Simulation summary

Task: estimate the MVS result for C₁₀H₂₄Cu₂N₄O₈ (space group P1̄, No. 2) (remark: not the ground state).
Answer: total magnetic moment per atom 0.0 μ_B/atom

Task: estimate the HSE06 result for CuAuInAlTe₄ (space group I4̄, No. 82) (+1.6% (110) biaxial strain).
Answer: out-of-plane strain normal to (110) -1.162 %

Q: What does r²SCAN give for Mg3Au4Al (space group I4/mmm)?
A: The formation enthalpy is -0.6 eV/atom.

Task: estimate the GAM result for In3Al4AsP6 (space group R3m).
Answer: calculated energy gap 1.1 eV